{"formula": "MoSe4", "sg": "P4/mcc", "xc": "r2SCAN+rVV10", "remark": "the magnetic order is undecided", "magnetic moment [μB per atom]": 0.0}
{"formula": "orthorhombic germanium monoselenide", "sg": "Cmcm", "xc": "r2SCAN+rVV10", "magnetic moment [μB per atom]": 0.0}